Simulation summary

SrCuNiF6 [C2] by r2SCAN+U => 3d orbital population per Cu atom (occupied states) 9.1, centre of gravity of the occupied Cu 3d states with respect to the top of the valence band -2.99 eV, 3d orbital population per Ni atom (occupied states) 8.1, centre of gravity of the occupied Ni 3d states with respect to the top of the valence band -1.75 eV, 2p orbital population per F atom (occupied states) 5.7, centre of gravity of the occupied F 2p states with respect to the top of the valence band -3.11 eV
tetragonal Ca₂Pt₃CuSi₄ [P4̄m2, #115] by r²SCAN => 5d orbital population per Pt atom (occupied states) 9.0, occupied Pt 5d band center relative to the Fermi level -4.47 eV, 3d orbital population per Cu atom (occupied states) 9.7, occupied Cu 3d band center relative to the Fermi level -3.53 eV, 3p orbital population per Si atom (occupied states) 3.1, occupied Si 3p band center relative to the Fermi level -3.83 eV
Ba3Ca2Au3 [Cmcm] by r²SCAN => 5p orbital population per Ba atom (occupied states) 6.0, occupied Ba 5p band center relative to the Fermi level -14.47 eV, 5d orbital population per Au atom (occupied states) 9.9, occupied Au 5d band center relative to the Fermi level -4.74 eV
orthorhombic CsEuZnSe₃ [Cmcm, #63] by r2SCAN+rVV10 => 5p orbital population per Cs atom (occupied states) 6.0, occupied Cs 5p band center relative to the Fermi level -7.96 eV, 5d orbital population per Eu atom (occupied states) 1.9, 4f orbital population per Eu atom (occupied states) 6.5, occupied Eu 4f band center relative to the Fermi level -0.82 eV, 3d orbital population per Zn atom (occupied states) 10